Computed values

Compound & System & Functional & Remark & Mean bond length in cation plane 7 from the P+ surface [Å] & Mean bond length in cation plane 8 from the P+ surface [Å] \\
\hline
a free-standing (011) film of 8 cation layers cut from polar orthorhombic (Pca21) ZrO2 & polar axis c, at +1.5% biaxial strain, bare, faces named by its polarization as cut & r2SCAN+rVV10 & not checked against measurements; the film left that phase as it relaxed, and what it became depends on the search & 2.146 & 2.122 \\
a free-standing (011) film of 8 cation layers cut from polar orthorhombic (Pca21) HfO2 & polar axis c, with 3 × (O replaced by 2 F) on each face per 37 Å² cell & r2SCAN+rVV10 & not checked against measurements & 2.131 & 2.050 \\